Compound; Symmetry; Theory; Longitudinal speed of sound in a polycrystal [km/s]; Transverse speed of sound in a polycrystal [km/s]; Elastic Debye temperature [K]
cubic magnesium gallium carbide Mg3GaC; Pm-3m; PET-MAD-S 1.6 (machine-learned potential); 6.313; 3.509; 455.4